We ran r2SCAN on Ag2SiO3(O2) in #4 and found that its calculated minimum direct band gap is 0.57 eV.
We ran r2SCAN+rVV10 on ZnCr2ZrSe6 in #8 and found that its formation enthalpy is -0.98 eV/atom.
We ran r2SCAN on Y3Fe2Co4Si6 in #12 and found that its formation enthalpy is -0.69 eV/atom.
When V9Cr3Ni4 in #131 is calculated with r2SCAN, the bulk modulus B is 190 GPa.
We ran r2SCAN on FeCoPt2 in #123 and found that its net magnetization is 1.50 μB per atom.
We ran r2SCAN+U on Fe2ZrO5 in #63 and found that its net magnetization is 0.00 μB per atom.
When GdNbSiN4 in #15 is calculated with r2SCAN+rVV10, the net magnetization is 0.00 μB per atom.
When KBi2 in #12 is calculated with r2SCAN+rVV10, the formation enthalpy is -0.32 eV/atom.